Calculated properties

CaCuHg₂F₈ [P1̄, #2] by r²SCAN -> absolute local spin moment on Cu including SOC 0.76 μ_B, net spin moment with SOC 1.00 μB per formula unit
ordered Zr₁.₅Ti₁.₅Au [Pmm2, #25] by r²SCAN -> absolute local spin moment on Ti including SOC 0.47 μ_B
W₂MnRh₉ [P4/mmm, #123] by r²SCAN -> absolute local spin moment on Mn including SOC 3.93 μ_B, net spin moment with SOC 3.96 μB per formula unit
Ti₃CrIr₂ [P4/mmm, #123] by r²SCAN -> absolute local spin moment on Cr including SOC 1.06 μ_B, net spin moment with SOC 0.28 μB per formula unit
CdMn₂I₆ [C2/m, #12] by r2SCAN+U+rVV10 -> absolute local spin moment on Mn including SOC 4.51 μ_B
K₄TlPu₃Se₈ [R3̄m, #166] by r2SCAN+rVV10 -> absolute local spin moment on Pu including SOC 4.43 μ_B, net spin moment with SOC 13.92 μB per formula unit
Sc4PtC2 [Cmcm] by r²SCAN -> absolute local spin moment on Sc including SOC 0.10 μ_B, net spin moment with SOC 1.25 μB per formula unit
RbLiPaBr₆ [P3̄1c, #163] by r2SCAN+rVV10 -> absolute local spin moment on Pa including SOC 0.90 μ_B, net spin moment with SOC 0.94 μB per formula unit
CoIrPt6 [I4/mmm] by r²SCAN -> absolute local spin moment on Co including SOC 2.32 μ_B, absolute local spin moment on Ir including SOC 0.40 μ_B
Ca₂PtIrO₆ [C2/m, #12] by r²SCAN -> absolute local spin moment on Ir including SOC 0.41 μ_B
KCr₂HfO₈ [C2/m, #12] by r2SCAN+U -> absolute local spin moment on Cr including SOC 0.43 μ_B, net spin moment with SOC 1.00 μB per formula unit
KPb₂NpBr₈ [P2/m, #10] by r2SCAN+U -> absolute local spin moment on Np including SOC 3.65 μ_B, net spin moment with SOC 3.88 μB per formula unit
BaMnIn2I6 [R3] by r2SCAN+U+rVV10 -> absolute local spin moment on Mn including SOC 4.62 μ_B
Mg4Rh5Ir [P4/mmm] by r²SCAN -> absolute local spin moment on Ir including SOC 0.57 μ_B
Rb₃Y₃NpO₈ [R3̄m, #166] by r2SCAN+U -> absolute local spin moment on Np including SOC 2.47 μ_B, net spin moment with SOC 2.86 μB per formula unit
RbKNp2Cl8 [P-1] by r2SCAN+rVV10 -> absolute local spin moment on Np including SOC 3.54 μ_B
K₄U₃HfS₈ [R3̄m, #166] by r2SCAN+rVV10 -> absolute local spin moment on U including SOC 2.34 μ_B, absolute local spin moment on Hf including SOC 0.23 μ_B
ScNiPtIn [F4̄3m, #216] by r²SCAN -> absolute local spin moment on Ni including SOC 0.29 μ_B
Sr2GaWO6 [P21/c] by r2SCAN+U -> absolute local spin moment on W including SOC 0.42 μ_B, net spin moment with SOC 0.97 μB per formula unit
Cs₂LiNpI₆ [R3̄m, #166] by r2SCAN+U -> absolute local spin moment on Np including SOC 3.72 μ_B, net spin moment with SOC 3.89 μB per formula unit
MnWO₄ [Cmcm, #63] by r2SCAN+U -> absolute local spin moment on Mn including SOC 4.20 μ_B
CsYbS₂ [R3̄m, #166] by r2SCAN+rVV10 -> absolute local spin moment on Yb including SOC 0.69 μ_B
Ce₃PuN₆ [P1̄, #2] by r²SCAN -> absolute local spin moment on Pu including SOC 1.87 μ_B, net spin moment with SOC 1.86 μB per formula unit
Co₂TaAl [P4/mmm, #123] by r²SCAN -> absolute local spin moment on Co including SOC 1.20 μ_B, net spin moment with SOC 2.12 μB per formula unit